- Ni2GeSi (space group Pmc21), (010) surface, 5.6 Å film: PBEsol density of electronic states g(E) within roughly 0.2 eV on either side of the Fermi level 0.647 states/eV per atom